PBEsol+D3(BJ) gives Mg2O6SiSn in R3 a hole mass (harmonic mean over directions) of 2.037 m_e, a shear modulus (Hill average) of 101.3 GPa, a Young's modulus (Hill average) of 254.6 GPa, an elastic constant C11 of 363.5 GPa and an elastic constant C12 of 141.8 GPa.

AM05 gives ordered Sn0.5Si0.5O2 in P2_1 a hole mass (harmonic mean over directions) of 4.526 m_e.

GLLB-SC predicts that CdO2Sn in Aem2 has a hole mass (harmonic mean over directions) of 1.079 m_e.

PBE gives Ta2O5 (tantalum pentoxide) in Cmmm a hole mass (harmonic mean over directions) of 2.244 m_e.

LDA gives GeMg2O6Ti in R3 a hole mass (harmonic mean over directions) of 1.553 m_e.

PBE+U gives GeO6SnZn2 in R3 (remark: doubtful) a hole mass (harmonic mean over directions) of 1.784 m_e.

LAK gives Ge2N4Si in Cc (remark: doubtful) a hole mass (harmonic mean over directions) of 1.354 m_e.

vdW-DF-cx predicts that CdGeMgO6Sn in R3 (+3% biaxial strain in (0001), no Poisson relaxation) has a hole mass (harmonic mean over directions) of 1.984 m_e, an energy relative to the unstrained cell of 24.94 meV/atom and a mean in-plane stress, positive in tension of 10.92 GPa.

PBE predicts that LaO6TaZr in P312 (remark: doubtful) has a hole mass (harmonic mean over directions) of 2.041 m_e.

r2SCAN+D3(BJ)-ATM gives ordered MgSe0.75S1.25 in P1 (remark: doubtful) a hole mass (harmonic mean over directions) of 0.465 m_e.

PBEsol gives O8SiSnZr2 in I-4m2 (+2% biaxial strain in (001), no Poisson relaxation) a hole mass (harmonic mean over directions) of 3.376 m_e.

PBE+D4 gives BGaP2 in R3m a hole mass (harmonic mean over directions) of 0.263 m_e, a shear modulus (Hill average) of 83.62 GPa, a Young's modulus (Hill average) of 199.5 GPa, an elastic constant C11 of 210.7 GPa and an elastic constant C12 of 45.08 GPa.

PBE gives Pb2ZrTiO6 (PZT 50/50) in Amm2 (remark: doubtful) a hole mass (harmonic mean over directions) of 0.599 m_e.

rev-vdW-DF2 gives SnPb3O4 in I4mm (+2.4% biaxial strain in the (001) plane) (remark: doubtful) a hole mass (harmonic mean over directions) of 2.526 m_e.

optB86b-vdW gives Sn3N4 in I-43d (remark: doubtful: the gap is so narrow that the bands may be inverted) a hole mass (harmonic mean over directions) of 1.799 m_e.

PBE gives Ge3Si3N8 in C2 (+3% shear strain between [010] and [001]) (remark: doubtful) a hole mass (harmonic mean over directions) of 1.286 m_e.